We ran the study of a defect (r2SCAN+rVV10, along one configuration coordinate) on a substitutional carbon impurity at the nitrogen site (C_N) in orthorhombic GaAlN2 (gallium aluminum nitride) [Pna2_1, No. 33] and found that its width of the acceptor-related luminescence band at room temperature is 0.52 eV and its Huang–Rhys parameter S of the defect center is 7.9.